1. Ni6FeHf (P4/mmm): AM05 net spin moment 0.6 Bohr magnetons per atom
2. post-perovskite MgGeO3 (Cmcm), -1% biaxial strain in the (001) plane: DFT-PBEsol harmonic mean of the directional hole effective masses 1.721 m₀, E_strain 2.698 meV per atom, half-trace of the in-plane stress tensor (compression negative) -4.448 GPa